DFT results

Within r2SCAN meta-GGA, a (11-22)-oriented surface of hexagonal Fe4ErB (P6/mmm) is found to have a surface energy of 2.25 J/m^2.
In2SnSe4 (Pnma) (carriers: holes) was studied in HSE06 with spin-orbit coupling where it matters, averaged at 300 K, over all directions, where its HSE06 mean hole effective mass m_h* equals 1.52 m0.
rhombohedral Zr3Sc2N4 (R-3m) was studied in r2SCAN meta-GGA, where its E_form equals -1.82 eV per atom.
Within rev-vdW-DF2, rhombohedral BiSb3Te6 (R3m) is found to have a ρ of 6.68 g/cm3 and an energy above the convex hull of competing phases of -1 meV atom⁻¹.